Simulation summary

Within r²SCAN+rVV10, nickel cobalt tantalum telluride (NiCo2Ta3Te6) (P31m) is found to have a V/N of 23.8 Å3/atom.